First-principles data

Hf2Zr2Se7Te (Pm) | r2SCAN+D3(BJ) | volume: 26.1 Å³ per atom
tetragonal Ti$_{2}$RuNiBi$_{2}$ (I$\bar{4}$2d, No. 122), +0.8% biaxial strain parallel to (001) | PBE0-1/3 | calculated band gap: 1.59 eV